When Ca₂OsH₆ (P3̄m1) is calculated with r2SCAN, the net magnetic moment is 0.00 μB/atom.
We ran r2SCAN on Zr3NbN4 (Pm-3m) and found that its formation energy is -1.71 eV/atom.
When BaZn₂Ge₂O₇ (Cmcm) is calculated with r2SCAN, the formation energy is -2.06 eV/atom.
When CsKAu (Pnma) (wavelength: 633, thickness: 10) is calculated with r2SCAN, for the best-conducting or the mean polarisation, the energy of the lowest plasmon for the best-conducting or the mean polarisation is 2.36 eV.
Measurements on CaCO3 (limestone (calcite), R-3c) find a formation enthalpy of -1206.9 kJ/mol (298.15 K). We ran r2SCAN on calcium carbonate (Ama2) and found that its formation energy is -2.39 eV/atom.
We ran r2SCAN on scandium chromate (P2₁3) and found that its computed least direct gap is 2.75 eV.
When Na₂RhH₃ (Immm) is calculated with r2SCAN, the resistivity at 300 K of a square wire 8 nm wide in r2SCAN is 12.0 μΩ cm.
When HfSeS (P3m1) is calculated with rev-vdW-DF2, the volume is 23.5 Å³/atom.